Q: What does revTPSS give for UPdCu₄ (F4̄3m)?
A: The theoretical smallest direct gap is 0.306 eV.

Q: What does HSE give for Bi2O2Se (I4/mmm)?
A: The theoretical smallest direct gap is 2.179 eV.

Task: estimate the r2SCAN+D3(BJ) result for ZrS₂ (zirconium disulfide) (P6̄m2).
Answer: theoretical smallest direct gap 1.085 eV

Task: estimate the r²SCAN result for stannite-type Cu₂CdGeTe₄ (+3% [110]/[001] shear strain) (remark: doubtful: the gap is so narrow that the bands may be crossed or inverted).
Answer: theoretical smallest direct gap 0.133 eV

Q: What does HSE06+D3(BJ) give for C₅₂H₆₂Si₂ (P1̄)?
A: The theoretical smallest direct gap is 0.891 eV.

Task: estimate the r²SCAN result for ordered HgAs₀.₇₅P₁.₂₅ (P1).
Answer: theoretical smallest direct gap 1.124 eV

Q: What does GW (G0W0 from PBE) give for Ca₃Ga₂O₆ (I4/mmm) (remark: doubtful: the differences between the cells may be largely numerical noise or rounding)?
A: The theoretical smallest direct gap is 4.042 eV.

Q: What does GGA-PBEsol give for CsICl₆ (R3̄) (biaxial ε∥ = -3%, (0001) plane)?
A: The theoretical smallest direct gap is 2.382 eV.

Task: estimate the HSE result for Ba₄ZnO₅ (I4).
Answer: theoretical smallest direct gap 3.784 eV

Q: What does HSE give for ordered Hf₀.₅Ti₀.₅O₂ (P4̄2₁m) (biaxial ε∥ = +1%, (001) plane)?
A: The theoretical smallest direct gap is 4.018 eV.

Q: What does r²SCAN give for Ge2HCl5 (P21/c)?
A: The theoretical smallest direct gap is 4.336 eV.

Q: What does HSE06+D3(BJ) give for fluorite-type germanium dioxide?
A: The theoretical smallest direct gap is 3.113 eV.
Measurements on GeO2 (rutile, P42/mnm) find a band gap of 4.68 eV.

Q: What does DFT-LDA give for Pb₂YSbO₆ (Fm3̄m) (at the lattice parameters of Ba₂YSbO₆)?
A: The theoretical smallest direct gap is 2.244 eV.

Q: What does PBEsol+D3(BJ) give for InAsS (C2/m)?
A: The theoretical smallest direct gap is 1.323 eV.

Q: What does HSEsol give for Sr2AgO2I (R-3m)?
A: The theoretical smallest direct gap is 3.813 eV.

Q: What does HSEsol give for Mg₂LaZnSb₃ (P6₃/mmc)?
A: The theoretical smallest direct gap is 1.156 eV.

Q: What does sX-LDA give for SbSeO (I4/mmm)?
A: The theoretical smallest direct gap is 0.403 eV.

Q: What does evGW@r2SCAN give for ZrSe₂O₆ (P3̄m1)?
A: The theoretical smallest direct gap is 7.001 eV.

Task: estimate the TPSS result for C₂H₃AgClN (P2₁/m) (at a pressure of 0.5 GPa).
Answer: theoretical smallest direct gap 3.240 eV

Task: estimate the DFT-LDA result for C9H5N (P-1) (at 3 GPa).
Answer: theoretical smallest direct gap 2.771 eV

Q: What does HSE give for InPO₄ (indium phosphate) (P6₂22)?
A: The theoretical smallest direct gap is 5.180 eV.

Task: estimate the optPBE-vdW result for GeP₂O₆F₂ (P3̄).
Answer: theoretical smallest direct gap 5.400 eV

Q: What does HSE give for Mg₃PbZn₂S₆ (P1)?
A: The theoretical smallest direct gap is 3.134 eV.

Q: What does HLE17 give for SiCl3 (R-3) (-1.6% biaxial strain in the (0001) plane)?
A: The theoretical smallest direct gap is 5.965 eV.